With r²SCAN, we obtain for tetragonal LuCoZnGa4 (space group P4/mmm, tetragonal) a lowest plasma frequency of any direction of 3.84 eV, a highest plasma frequency of any direction of 5.21 eV, a root-mean-square Fermi velocity of 6.64 10⁵ m/s, a resistivity times mean free path of 14.7 10⁻¹⁶ Ω m², a resistivity times mean free path, along the best axis of 12.4 10⁻¹⁶ Ω m² and a resistivity times mean free path, along the worst axis of 23.1 10⁻¹⁶ Ω m². With r²SCAN, we obtain for monoclinic Hg9Te (space group P21, monoclinic) a lowest plasma frequency of any direction of 1.40 eV, a highest plasma frequency of any direction of 3.05 eV, a root-mean-square Fermi velocity of 6.32 10⁵ m/s, a resistivity times mean free path of 63.2 10⁻¹⁶ Ω m², a resistivity times mean free path, along the best axis of 42.4 10⁻¹⁶ Ω m² and a resistivity times mean free path, along the worst axis of 136.0 10⁻¹⁶ Ω m². With r²SCAN, we obtain for orthorhombic Y3Pt4Si4 (space group Immm, orthorhombic) a lowest plasma frequency of any direction of 3.16 eV, a highest plasma frequency of any direction of 4.11 eV, a root-mean-square Fermi velocity of 4.07 10⁵ m/s, a resistivity times mean free path of 15.5 10⁻¹⁶ Ω m², a resistivity times mean free path, along the best axis of 12.4 10⁻¹⁶ Ω m² and a resistivity times mean free path, along the worst axis of 24.3 10⁻¹⁶ Ω m². With r²SCAN, we obtain for cubic CaCu3V4O12 (space group Im-3, cubic) a lowest plasma frequency of any direction of 2.03 eV, a highest plasma frequency of any direction of 2.03 eV, a root-mean-square Fermi velocity of 2.26 10⁵ m/s, a resistivity times mean free path of 30.9 10⁻¹⁶ Ω m², a resistivity times mean free path, along the best axis of 30.9 10⁻¹⁶ Ω m² and a resistivity times mean free path, along the worst axis of 30.9 10⁻¹⁶ Ω m². With r²SCAN, we obtain for orthorhombic HfWRe (space group Cmcm, orthorhombic) a lowest plasma frequency of any direction of 3.76 eV, a highest plasma frequency of any direction of 3.82 eV, a root-mean-square Fermi velocity of 4.11 10⁵ m/s, a resistivity times mean free path of 14.9 10⁻¹⁶ Ω m², a resistivity times mean free path, along the best axis of 14.3 10⁻¹⁶ Ω m² and a resistivity times mean free path, along the worst axis of 15.4 10⁻¹⁶ Ω m².